DFT results

crystal, symmetry, system, functional, result
Cu2GeTe3, Cc, "Ga substituting for Ge, 1 in 6", r2SCAN meta-GGA, density of states within about 0.4 eV of the Fermi energy 0.234 states/eV per atom
ZrSHBr, -, "neutral antisite S on the Br sublattice (SBr) in a sheet, 48-atom cell", r2SCAN meta-GGA, thickness between the outermost atoms 3.632 Å; average displacement of first-nearest-neighbor atoms away from the defect site 0.011 Å; largest host-atom relaxation distance 0.094 Å